Simulation summary

| Crystal | Symmetry | System | Theory | Remark | Result | expt. |
|---|---|---|---|---|---|---|
| MgB2GeN4 | I-42m | - | r²SCAN | doubtful | hole eff. mass (directional harmonic avg.) 0.684 m₀ | - |
| 2H-YCuO2 | P63/mmc | +2.4% biaxial strain in the (10-10) plane, other dimensions held | LAK | doubtful | hole eff. mass (directional harmonic avg.) 4.045 m₀ | - |
| Ca5P8 | C2/m | +1% biaxial strain in the (001) plane | MVS | - | hole eff. mass (directional harmonic avg.) 0.724 m₀ | - |
| AgYF<sub>4</sub> | P4/mmm, tetragonal | - | vdW-DF-C09 | - | average electron effective mass 0.54 m₀ | - |
| Fe<sub>3</sub>Si | Fm-3m, cubic | uniaxial [111] strain of -4.5% | MN15-L | - | density of states within about 0.2 eV of the Fermi energy 0.651 states/eV per atom; average v<sub>F</sub> 4.398 10⁵ m/s; spin polarization P close to the Fermi level -50.15 %; largest local spin magnetic moment μ<sub>spin</sub> 2.687 Bohr magnetons | unstrained Fe3Si (DO3, Fm-3m): ordered moment 2.2 μB (for Fe, B site) |
| Ni<sub>4</sub>ZnGaN<sub>2</sub> | P-6m2, hexagonal | - | RPA@r2SCAN | - | formation energy from the elements 0.21 eV/atom | - |
| Cd4S2SeTe | P-4m2 | - | PBEsol | - | atomic volume 27.9 Å³ per atom | - |
| GaBPAs | R3m, rhombohedral | +2.4% (0001) biaxial strain, out-of-plane dimension fixed | evGW0@r2SCAN | - | theoretical minimum direct band gap 1.835 eV | - |
| Au2MoO4 | Fd-3m | - | HSE06 | - | theoretical minimum direct band gap 1.976 eV; hole eff. mass (directional harmonic avg.) 2.459 m₀ | - |
| Zr2Sn | I4/mcm | - | PET-OMat-S (machine-learned potential) | - | formation energy from the elements -0.44 eV/atom | - |
| Sc<sub>4</sub>CSeS<sub>2</sub> | P-1, triclinic | -1.2% equibiaxial strain in (001) | HSE06 | - | density of states within about 0.4 eV of the Fermi energy 0.247 states/eV per atom; E<sub>strain</sub> 3.534 meV/atom; half-trace of the in-plane stress tensor (compression negative) -2.804 GPa | - |
| BaAu<sub>2</sub>HfSe<sub>4</sub> | I222, orthorhombic | - | PBEsol | - | formation energy from the elements -0.94 eV/atom | - |